[r²SCAN+D3(BJ)-ATM] FrCdI3 (C2/m), (001) surface, 12.2 Å film: calculated bandgap = 3.5 eV
[HSE12] monoclinic Zr₂PtS₆ (C2/m, monoclinic): calculated bandgap = 2.3 eV
[HSE06 hybrid DFT] Au3GaSn (P21/m), (001) surface, 8.6 Å film: calculated bandgap = 0.0 eV
[HISS] tetragonal ZrRhAu (1 0 0) (I4mm, tetragonal), 8.5 Å film: calculated bandgap = 0.0 eV
[HSE03+SOC] Heusler MgPd₂Sb (1 1 0), 9.1 Å film: calculated bandgap = 0.0 eV
[DFT-LDA] rhombohedral zinc germanium dinitride (R3m, rhombohedral): calculated bandgap = 0.0 eV; vs experiment: ZnGeN2 (Pna21): band gap 3.2 eV
[HSE06 hybrid DFT] orthorhombic HfGa₃ (Fmmm, orthorhombic): calculated bandgap = 0.0 eV
[HSE12+SOC] monoclinic HfTa₂MoC₄ (0 1 0) (C2/m, monoclinic), 6.3 Å film: calculated bandgap = 0.0 eV
[MS-PBEl] monoclinic MgCuAgZn₆ (Cm, monoclinic): calculated bandgap = 0.0 eV
[sX-LDA] TlAlPo2 (I4/mcm), (101) surface, 10.7 Å film: calculated bandgap = 1.2 eV
[vdW-DF3-opt2] rhombohedral niobium sesquioxide (0001) (R3̄, rhombohedral), 9.6 Å film: calculated bandgap = 0.4 eV
[HSE12s] YFBr2 (P63/mmc): calculated bandgap = 5.2 eV
[HSE06 hybrid DFT] Ti2GeSi3 (Pmm2), (110) surface, 4.5 Å film: calculated bandgap = 0.0 eV
[r2SCAN meta-GGA] tetragonal Ti₄Nb₄Zn (1 0 0) (I4/mmm, tetragonal), 9.4 Å film: calculated bandgap = 0.0 eV
[HSE06 hybrid DFT] monoclinic NiFe (P2/m, monoclinic): calculated bandgap = 0.0 eV
[vdW-DF2] hexagonal Sc₃Rh₂PdGa₃ (101̄0) (P6̄2m, hexagonal), 12.4 Å film: calculated bandgap = 0.0 eV